Simulation summary

single Fe adatom on monolayer MoTe2 by PBEsol (remark: the same calculation in r2SCAN+rVV10 missed its lab check on barriers; assumes that the spin changes freely along the path) => Ed (hopping, easiest direction) 1.072 eV
monoclinic HfO2 [P21/c], Nb on Hf's site next to a vacancy of O, charge +2, spin 1/2, on the O site with 3 Hf at a mean 2.08 Å, about C1 symmetry, nucleus: O with 1 Nb at 1.97 Å and 2 Hf at 2.12 to 2.17 Å, 1.97 Å from the atom with the most spin by HSE06 => ¹⁷O principal hyperfine coupling constant (smallest in magnitude) 7.68 MHz, oxygen-17 hyperfine interaction tensor eigenvalue with the middle absolute value 9.38 MHz, oxygen-17 hyperfine interaction tensor eigenvalue farthest from zero -9.44 MHz, core correction A1c to the ¹⁷O Fermi-contact hyperfine coupling 1.95 MHz
cubic yttrium oxide, F(O)–Zr(Y) complex, charge -1, spin 1/2, on the Y site with 6 O at a mean 2.28 Å, about C1 symmetry, nucleus: Y with 6 O at 2.24 to 2.39 Å, 3.77 Å from the atom with the most spin by DD-PBE0 on HSE06 geometries => spin density integrated over the atom's Voronoi cell 0.145 electrons
OH-terminated α-cristobalite SiO2(101) with 4.9 OH nm⁻² as single silanols, reaction Mg-O-H* + ZrCl4 → Mg-O-ZrCl3* + HCl (next cycle's ligand exchange; following O-H* + MgCp2 → O-Mg(C5H5)* + CpH and then O-Mg(C5H5)* + H2O → O-Mg(OH)* + CpH; the grafted Mg is bonded to two O and one OH of the surface), lateral cell size 1.63 nm² by HSE06-D3(BJ)//r2SCAN+rVV10 (remark: the reference surface relaxed to a lower form; the starting fragment isn't quite the equation's; the surface rearranged as it relaxed) => computed thin-slab Eg including surface states prior to reaction 6.61 eV, E_HOMO − E_vac of the slab before the reaction step -7.90 eV, slab LUMO energy relative to vacuum before the reaction step -1.29 eV, computed band gap of the thin slab after the reaction step (surface states included, any gas-phase product removed) 5.57 eV, ε_HOMO of the product slab relative to the vacuum level after removal of any volatile product -8.15 eV, E_LUMO of the reacted slab vs. vacuum (any gas-phase product removed) -2.58 eV
β-gallium oxide, Zr(Ga)–H(i) complex, charge 0, on the Ga site with 6 O at 1.94 to 2.07 Å, atom: O with 2 Ga at 1.86 Å and 1 Zr at 2.07 Å, 2.1 Å from the defect by PBEsol ΔSCF on r2SCAN geometries (remark: such values missed their lab check) => oxygen 1s core-electron binding energy minus its value at the same site in the defect-free lattice 0.19 eV, ΔEB(O 1s) relative to the perfect-crystal O site average 0.30 eV
TiN [Fm-3m], ordered alloy with Cr on 1 of 8 Ti sites, neutral Ti7CrN8 cell of symmetry Fm-3m, in tension along [100], other stresses relaxed by r2SCAN (remark: the structure may change to another form before the highest stress; the magnetic moment jumps along the path) => stored elastic energy at 22.5% elongation 296.6 meV/atom, stored elastic energy at 25% elongation 335.3 meV/atom
α-germanium, As(Ge)–H(i) complex, exp. lattice, q = 0, C3v by r2SCAN (remark: the cell may be too small) => d(H–Ge) at the defect (64-atom host supercell, 1 k-point) 1.598 Å, total magnetic moment (spin contribution) 0 μB
Ta-site P in amorphous Ta50N32O18, average over sites by PBEsol on r2SCAN geometries (remark: not checked against measurements; a learned potential made the glass) => E_f of the substitutional defect relative to bulk P and bulk Ta 1.14 eV